Simulation summary

- orthorhombic La₂Ni₂I (Ama2, No. 40): r²SCAN density 6.58 g cm⁻³, energy above the convex hull of competing phases -71 meV atom⁻¹, cohesive energy (E_coh) 4.47 eV/atom, density of states at the Fermi level 0.62 per eV per atom
- hexagonal CaMg₅B₄ (P6̄m2, No. 187): r²SCAN density 2.20 g cm⁻³, energy above the convex hull of competing phases 116 meV atom⁻¹, cohesive energy (E_coh) 3.66 eV/atom, density of states at the Fermi level 0.31 per eV per atom
- trigonal Sc₃Zr₂S₄ (P3̄m1, No. 164): r²SCAN density 4.43 g cm⁻³, energy above the convex hull of competing phases 30 meV atom⁻¹, cohesive energy (E_coh) 5.72 eV/atom, density of states at the Fermi level 0.50 per eV per atom
- AgBa2PF2 (P63/mmc): BEEF-vdW density 5.19 g cm⁻³
- monoclinic Ac₂SnTe₄Se₃ (P2₁/m, No. 11): r2SCAN+rVV10 density 7.12 g cm⁻³, energy above the convex hull of competing phases 10 meV atom⁻¹, cohesive energy (E_coh) 4.19 eV/atom, density of states at the Fermi level 0.17 per eV per atom
- monoclinic GaSe (C2/m, No. 12): r2SCAN+rVV10 density 4.94 g cm⁻³, cohesive energy (E_coh) 3.47 eV/atom; vs expt.: GaSe (hexagonal): density = 5.03 g/cm³ (300 K)
- Tl3HgBr4 (P4/mmm): r2SCAN+rVV10 density 7.37 g cm⁻³, energy above the convex hull of competing phases 76 meV atom⁻¹, cohesive energy (E_coh) 2.48 eV/atom, density of states at the Fermi level 0.05 per eV per atom
- monoclinic LiTaMoO₆ (P2₁/c, No. 14): LDA density 6.74 g cm⁻³
- hexagonal HfZr (P6̄m2, No. 187): r²SCAN density 9.96 g cm⁻³, energy above the convex hull of competing phases 10 meV atom⁻¹, cohesive energy (E_coh) 6.04 eV/atom, density of states at the Fermi level 0.66 per eV per atom
- Cs2In3 (I4/mmm): r2SCAN+rVV10 density 5.15 g cm⁻³, energy above the convex hull of competing phases -30 meV atom⁻¹, cohesive energy (E_coh) 2.21 eV/atom
- orthorhombic KAuTe (Pmma, No. 51): r2SCAN+rVV10 density 5.78 g cm⁻³, energy above the convex hull of competing phases 37 meV atom⁻¹, cohesive energy (E_coh) 3.11 eV/atom
- La2O2Se (P-3m1): r2SCAN+rVV10 density 6.27 g cm⁻³, cohesive energy (E_coh) 6.80 eV/atom
- tetragonal RbPd₄H₃ (P4/mmm, No. 123): PBEsol density 7.25 g cm⁻³, density of states at the Fermi level 0.56 per eV per atom
- tetragonal ScPtGa₅ (P4/mmm, No. 123): r²SCAN density 8.09 g cm⁻³, cohesive energy (E_coh) 3.97 eV/atom, density of states at the Fermi level 0.33 per eV per atom
- fcc ScH₂: r²SCAN density 2.89 g cm⁻³, energy above the convex hull of competing phases -33 meV atom⁻¹, cohesive energy (E_coh) 3.65 eV/atom, density of states at the Fermi level 0.22 per eV per atom; vs expt.: density = 2.851 g/cm³ (CaF2 type, 298 K)
- Ni4PdGaAs (P4/mmm): r²SCAN density 9.14 g cm⁻³, energy above the convex hull of competing phases 20 meV atom⁻¹, cohesive energy (E_coh) 4.37 eV/atom, density of states at the Fermi level 0.14 per eV per atom
- Sn4Bi3 (R-3m), no spin: r2SCAN+rVV10 density 8.50 g cm⁻³, cohesive energy (E_coh) 2.99 eV/atom, density of states at the Fermi level 0.424 per eV per atom
- rhombohedral AlAsO₃ (R3̄, No. 148): r2SCAN+rVV10 density 4.04 g cm⁻³, cohesive energy (E_coh) 5.41 eV/atom
- RbCdF3 (I4/mcm): r²SCAN density 4.95 g cm⁻³, energy above the convex hull of competing phases -14 meV atom⁻¹, cohesive energy (E_coh) 3.60 eV/atom; vs expt.: RbCdF3 (perovskite (cubic), Pm-3m): density = 4.971 g/cm³ (298 K, X-ray)
- monoclinic AlMoO₄ (C2/m, No. 12): r2SCAN+D4 density 5.29 g cm⁻³, energy above the convex hull of competing phases -9 meV atom⁻¹
- hexagonal CuS (P6̄m2, No. 187): r²SCAN density 4.73 g cm⁻³, cohesive energy (E_coh) 3.71 eV/atom, density of states at the Fermi level 0.28 per eV per atom; vs expt.: CuS (P63/mmc): cohesive energy = 670.2 kJ/mol, or 3.473 eV per atom (298.15 K, atomisation enthalpy at 298 K); CuS (covellite, P63/mmc): density = 4.8 g/cm³
- monoclinic PbSn(AsO₄)₂ (C2/m, No. 12): r²SCAN density 5.77 g cm⁻³, energy above the convex hull of competing phases 9 meV atom⁻¹, cohesive energy (E_coh) 4.38 eV/atom
- Cs4BaI6 (I4/mmm): r2SCAN+rVV10 density 4.64 g cm⁻³, energy above the convex hull of competing phases 59 meV atom⁻¹, cohesive energy (E_coh) 3.11 eV/atom
- Bi2BrCl (Cm): optB86b-vdW density 6.65 g cm⁻³